## NiCo5 (P2/m, monoclinic)
DFT (r2SCAN) results
calculated energy gap: 0.0 eV

## Zr2TiHfO8 (C222, orthorhombic), with the lattice vectors of Zr2TiGeO8
r2SCAN0 results
calculated energy gap: 5.9 eV

## ZrHf2O6 (Cm, monoclinic)
r2SCANh results
calculated energy gap: 5.4 eV

## GaAlAs2 (P3m1), +1% biaxial strain in the (0001) plane
hybrid DFT (HSE06) results
calculated energy gap: 1.5 eV

## ScIrGa2 (Cmcm), at 3 GPa
HISS results
calculated energy gap: 0.0 eV

## CaCl2 (Fm-3m, cubic)
evGW@r2SCAN results
calculated energy gap: 8.0 eV
experiment: CaCl2 (Pnnm): band gap = 10.5 eV (single crystal, XPS and quantum yield)

## ScTaC2 (R3m, rhombohedral)
hybrid DFT (HSE06) results
calculated energy gap: 0.0 eV

## InAl6Sb3As4 (C2/m, monoclinic)
SOGGA results
calculated energy gap: 0.0 eV